Simulation summary

rock-salt yttrium nitride; PET-OMat-S (machine-learned potential); bulk modulus: 154 GPa
Mg3ScAg4 (Im-3m); PET-MAD-S 1.6 (machine-learned potential); bulk modulus: 70 GPa
ordered CdSe0.5S0.5 (P-4m2); r²SCAN; bulk modulus: 56 GPa
Fe5PtNi4 (P4/mmm); GGA-PBEsol; bulk modulus: 220 GPa
Sn2SiGeO8 (Immm); GGA-PBEsol; bulk modulus: 200 GPa
aluminum arsenide (AlAs); GGA-PBEsol; bulk modulus: 72 GPa; vs experiment: bulk modulus = 75.3 GPa
ordered Sn0.25Si0.75 (Fmm2); GFN1-xTB (tight binding); bulk modulus: 76 GPa
Hf3AlC (Cmcm); GGA-PBEsol; bulk modulus: 149 GPa
Mg5ZnS2Se3Te (Pm); MACE-MPA-0 (machine-learned potential); bulk modulus: 47 GPa
ordered HfSi0.75Ge0.25O4 (P-43m); MACE-MPA-0+D3(BJ) (machine-learned potential); bulk modulus: 105 GPa
GaAl2As3 (Imm2); MACE-MPA-0+D3(BJ) (machine-learned potential); bulk modulus: 84 GPa
cubic perovskite BaNbO3 (Pm-3m); GGA-PBE; bulk modulus: 169 GPa